Computed values

We ran r²SCAN, against HSE06's band edges on a P substitutional on S in orthorhombic Sr3GeS4 (Pmn21) and found that its dopant acceptor level above the valence-band top is 0.86 eV and its defect's deepest level, from the nearer band edge is 0.86 eV.
When monoclinic ZnGa6Ge2S14 (C2) is calculated with r2SCAN, the formation energy is -0.7 eV/atom.
When monoclinic SnIrBr5 (P21) is calculated with r2SCAN, the volume is 35 Å³/atom.
We ran r2SCAN on hexagonal Lu3Y3MoSb2 (P-62m) and found that its volume is 27 Å³/atom.
When AlRhO3 (P63/mmc) is calculated with TASK, the theoretical excess of the least direct gap over the band gap in TASK is 0.13 eV.
We ran r2SCAN on tetragonal TiRh3Zn2 (P4/nmm) and found that its magnetic moment is 0.0 μB/atom.
When the (111) surface of Hf4MnOs2Ir (P4/mmm) (no spin) is calculated with r2SCAN, the work function is 3.9 eV.
When orthorhombic chromium borate (Pnma) is calculated with r²SCAN+U, Reuss's bound at 300 K, the Reuss bulk modulus at 300 K by r2SCAN+U is 192.3 GPa.
When orthorhombic Cu2NiGe (Pmmn) is calculated with r2SCAN, the density is 9.06 g/cm³, the energy above competing phases is 66 meV/atom, the cohesive energy is 4.15 eV/atom and the states at Fermi level is 0.35 per eV per atom.
When triclinic Na6LiAl3Ge2O12 (P1) is calculated with r2SCAN, the shear modulus is 37 GPa and the Young's modulus is 95 GPa.
When trigonal LiTi9Ta4NS25 (P3) is calculated with r2SCAN, the magnetic moment is 0.0 μB/atom.
When monoclinic lead aluminate (Cm) is calculated with HSE06, the theoretical least direct gap is 4.78 eV.